Simulation summary

Ti<sub>2</sub>Pt<sub>2</sub>Ni<sub>2</sub>InAl (space group P-4m2), at 9 GPa; MACE-MPA-0 (machine-learned potential); volume per atom: 14.2 Å3/atom
titanium telluride (Ti<sub>5</sub>Te) (space group Cmmm), at 16 GPa; SG4; volume per atom: 15.3 Å3/atom
AgSc<sub>2</sub>AsSe<sub>2</sub> (space group I-4m2), uniaxial strain ∥ [100]: +2%; r²SCAN; volume per atom: 27.8 Å3/atom
intermetallic NbAl (space group Fd-3m); r²SCAN; volume per atom: 16.6 Å3/atom
Fr<sub>2</sub>AsP<sub>2</sub> (space group Fmmm); GGA-PBEsol; volume per atom: 37.4 Å3/atom
intermetallic RuAl<sub>2</sub> (space group I4/mmm), uniaxial strain ∥ [110]: -1.5%; GGA-PBEsol; volume per atom: 13.6 Å3/atom
Fr4ZnP2 (space group R-3m); r2SCAN+D3(BJ); volume per atom: 44.3 Å3/atom
indium gallium scandium nitride (InGa<sub>5</sub>ScN<sub>7</sub>) (space group R3m); r²SCAN; volume per atom: 12.4 Å3/atom
Hf<sub>3</sub>ZrGe<sub>4</sub>Sb<sub>4</sub> (space group I4mm); HISS; volume per atom: 20.5 Å3/atom
Ba<sub>4</sub>AsSe<sub>2</sub>I (space group P2/m); HSE; volume per atom: 38.8 Å3/atom
MgCdZn<sub>2</sub>SeS<sub>3</sub> (space group Cm); CAM-B3LYP; volume per atom: 22.8 Å3/atom
In<sub>2</sub>Ga<sub>3</sub>As<sub>4</sub>Sb (space group R3m), -2% (0001) biaxial strain; HSE; volume per atom: 25.6 Å3/atom
Fe2PdPtNi4B4 (space group Amm2); HSE; volume per atom: 9.8 Å3/atom
Zn<sub>2</sub>CdHgS<sub>3</sub>Se (space group Amm2), +1.5% (100) biaxial strain; HSE; volume per atom: 23.9 Å3/atom
nickel germanide (Ni<sub>2</sub>Ge) (space group P6<sub>3</sub>/mmc), +1% (11-20) biaxial strain; PET-OMat-S (machine-learned potential); volume per atom: 12.0 Å3/atom
CaAg4Zn2 (space group I4/mmm); GGA-PBEsol; volume per atom: 17.8 Å3/atom